r2SCAN ΔSCF on r2SCAN+rVV10 geometries gives a surface N atom (bonded to 3 Ti, and to Ti of the adsorbate; 0.1 Å above the adsorbate-free surface's top heavy atom) beside the adsorbed product of the step N-TiCl3* + H → N-TiCl2* + HCl (earlier: TiCl4 binds at N-H and loses Cl as HCl) on TiN(111), with a full layer of NH in the places of the next N (coverage 1.08 per nm²) (remark: its lab check passed, but had no case like this; an idealized termination; the product may have lower forms) a N 1s binding energy (referenced to the Fermi level, calibrated to one measured line) of 396.36 eV, a N 1s binding energy shift relative to the substrate peak of -0.86 eV, an initial-state component of the N 1s binding energy shift with respect to the substrate line of -0.88 eV and a relaxation contribution to the N 1s chemical shift with respect to the substrate peak of 0.02 eV. r2SCAN ΔSCF on r2SCAN+rVV10 geometries predicts that an N atom (in a molecule with no bond to the surface; bonded to 2 H and N) of intact adsorbed N2H4 on (101) surface of α-cristobalite SiO<sub>2</sub> bearing 2.4 trimethylsiloxy and 2.4 OH groups per square nanometer (coverage 0.61 per nm²) (remark: its lab check passed, but had no case like this; one of several forms of this termination) has a N 1s BE (vs. E<sub>vac</sub> of the adsorbate-free surface, one-point calibration to experiment) of 404.66 eV. HSE06 ΔSCF on r2SCAN+rVV10 geometries gives an N atom (in N2, which has no bond to the surface; bonded to N; one of 2 alike) of reacted N2O (split into N2 (with no bond to the surface) and O (on Si)) on Si(110), with one H on each top Si atom (coverage 0.80 per nm²) (remark: other products may be lower; less sure, as electrons probably drifted into a level that the hole pulls down; a charge-transfer final state, so the main line may lie higher) a N 1s BE (vs. E<sub>vac</sub> of the adsorbate-free surface, one-point calibration to experiment) of 406.42 eV. r2SCAN ΔSCF on r2SCAN+rVV10 geometries predicts that an N atom (bonded to 2 C and Hf, and to Al of the surface; one of 2 alike) of intact adsorbed Hf(NEtMe)4 on pristine Al(111) (coverage 0.69 per nm²) (remark: its lab check passed, but had no case like this) has a N 1s binding energy (referenced to the Fermi level, calibrated to one measured line) of 398.70 eV. r2SCAN ΔSCF on r2SCAN+rVV10 geometries predicts that an N atom (bonded to H, and to O and 2 Hf of the surface) of intact adsorbed NH on OH-terminated amorphous HfO<sub>2</sub> (6.7 OH nm⁻²) (coverage 0.84 per nm²) (remark: its lab check passed, but had no case like this; one small patch, and a learned potential made the glass; a bond of the surface opens) has a N 1s BE (vs. E<sub>vac</sub> of the adsorbate-free surface, one-point calibration to experiment) of 403.38 eV. r2SCAN ΔSCF on r2SCAN+rVV10 geometries predicts that an N atom (in C9H17N2Zr; bonded to 2 C and Zr; one of 2 alike) of the adsorbed product of the step O-H* + ZrCp(NMe2)3 → O-Zr(C5H5)(NMe2)2* + HNMe2 on hydroxylated α-Al<sub>2</sub>O<sub>3</sub>(0001) (5.1 terminal OH/nm², 5.1 bridging OH/nm²) (coverage 0.73 per nm²) (remark: its lab check passed, but had no case like this; the product may have lower forms) has a N 1s BE (vs. E<sub>vac</sub> of the adsorbate-free surface, one-point calibration to experiment) of 403.89 eV. r2SCAN ΔSCF on r2SCAN+rVV10 geometries predicts that an N atom (bonded to 2 C and Ta, and to W of the surface; one of 3 alike) of intact adsorbed Ta(NMe2)5 on pristine W(110) (coverage 0.88 per nm²) (remark: its lab check passed, but had no case like this; partly dissociated, with a bond stretched by over 18%; at best metastable, as a reacted form is lower) has a N 1s binding energy (referenced to the Fermi level, calibrated to one measured line) of 398.54 eV. RPBE ΔSCF on r2SCAN+rVV10 geometries gives an N atom (bonded to O, and to Ta of the surface) of intact adsorbed NO on bare cubic TaN(100), distorted (coverage 0.65 per nm²) (remark: its lab check passed, but had no case like this; the thin slab distorts; the surface is metastable, as it has a lower form; the slab is probably too thin, so it may be 0.4 eV off; a bond of the surface opens) a N 1s binding energy (referenced to the Fermi level, calibrated to one measured line) of 397.60 eV and a N 1s binding energy shift relative to the substrate peak of -0.85 eV.